{"formula": "Nb3Zr2N5", "sg": "No. 12", "xc": "SevenNet-0 (machine-learned potential)", "G_Hill [GPa]": 80.21, "Young's modulus (Voigt–Reuss–Hill average) [GPa]": 219.4, "highest Γ-point phonon frequency of the simulation cell [cm^-1]": 490.1, "νH": 0.367, "polycrystalline longitudinal sound velocity [km/s]": 7.088, "vt (polycrystal) [km/s]": 3.245}
{"formula": "Cd3ZnTeSe3", "sg": "No. 160", "xc": "SevenNet-0 (machine-learned potential)", "G_Hill [GPa]": 13.69, "Young's modulus (Voigt–Reuss–Hill average) [GPa]": 37.17, "highest Γ-point phonon frequency of the simulation cell [cm^-1]": 172.2, "mixing enthalpy with respect to P-43m Cd3ZnSe4 and P-43m Cd3ZnTe4 [meV/atom]": 8.006, "νH": 0.358, "polycrystalline longitudinal sound velocity [km/s]": 3.400}
{"formula": "Mg3CdZn4O8", "sg": "P3m1", "xc": "MACE-MPA-0+D3(BJ) (machine-learned potential)", "G_Hill [GPa]": 36.01, "Young's modulus (Voigt–Reuss–Hill average) [GPa]": 98.57, "elastic constant C11 [GPa]": 179.5, "elastic constant C12 [GPa]": 107.3, "elastic constant C13 [GPa]": 94.99, "elastic constant C33 [GPa]": 172.7}
{"formula": "ordered W0.5Mo0.5N", "sg": "No. 26", "xc": "PET-OMat-S (machine-learned potential)", "G_Hill [GPa]": 191.4, "Young's modulus (Voigt–Reuss–Hill average) [GPa]": 480.6, "νH": 0.255}
{"formula": "ordered Hg0.8Zn0.2Te", "sg": "No. 119", "xc": "Stillinger-Weber (force field)", "G_Hill [GPa]": 15.21, "Young's modulus (Voigt–Reuss–Hill average) [GPa]": 40.95, "elastic constant C11 [GPa]": 68.69, "elastic constant C12 [GPa]": 29.17, "elastic constant C13 [GPa]": 35.94, "elastic constant C33 [GPa]": 59.33}
{"formula": "WMoSe3Te", "sg": "No. 12", "xc": "SevenNet-l3i5+D3(BJ) (machine-learned potential)", "G_Hill [GPa]": 20.53, "Young's modulus (Voigt–Reuss–Hill average) [GPa]": 54.31, "νH": 0.323}
{"formula": "Ga4As3P", "sg": "P-43m", "xc": "PBE", "G_Hill [GPa]": 43.15, "Young's modulus (Voigt–Reuss–Hill average) [GPa]": 105.9, "mixing enthalpy with respect to F-43m GaAs and F-43m GaP [meV/atom]": 6.841, "νH": 0.227, "HV (empirical estimate) [GPa]": 6.515, "polycrystalline longitudinal sound velocity [km/s]": 5.030}
{"formula": "cubic barium stannate", "sg": "No. 221", "xc": "PW91", "G_Hill [GPa]": 91.20, "Young's modulus (Voigt–Reuss–Hill average) [GPa]": 224.1, "elastic constant C11 [GPa]": 254.9, "elastic constant C12 [GPa]": 78.83, "elastic constant C44 [GPa]": 93.37, "νH": 0.228, "measured": "shear modulus = 99.9 GPa (cubic, ceramic, 298 K, about 95% dense), Young's modulus = 244 GPa (ceramic, 298 K, 95% dense), Poisson's ratio = 0.22 (cubic, ceramic, 298 K, about 95% dense, derived from measured E and G)"}
{"formula": "NiRh3Cu2Al2", "sg": "No. 42", "xc": "PET-OMat-S (machine-learned potential)", "G_Hill [GPa]": 55.26, "Young's modulus (Voigt–Reuss–Hill average) [GPa]": 150.2, "highest Γ-point phonon frequency of the simulation cell [cm^-1]": 380.2, "mixing enthalpy with respect to Pmm2 Ni2CuAl and Pmm2 Rh2CuAl [meV/atom]": 13.83, "νH": 0.359, "polycrystalline longitudinal sound velocity [km/s]": 5.372}
{"formula": "TiTaCoAl3", "sg": "No. 38", "xc": "MACE-MPA-0 (machine-learned potential)", "G_Hill [GPa]": 64.06, "Young's modulus (Voigt–Reuss–Hill average) [GPa]": 167.9}
{"formula": "ordered SnS1.4Se0.6", "sg": "No. 156", "xc": "PET-OMat-S+D3(BJ) (machine-learned potential)", "G_Hill [GPa]": 19.98, "Young's modulus (Voigt–Reuss–Hill average) [GPa]": 50.68, "elastic constant C11 [GPa]": 122.8, "elastic constant C12 [GPa]": 34.23, "elastic constant C13 [GPa]": 15.02, "elastic constant C33 [GPa]": 31.09}
{"formula": "MnFe2Co4Ni5", "sg": "Pmmm", "xc": "PET-OMat-S (machine-learned potential)", "G_Hill [GPa]": 84.92, "Young's modulus (Voigt–Reuss–Hill average) [GPa]": 218.2, "νH": 0.285}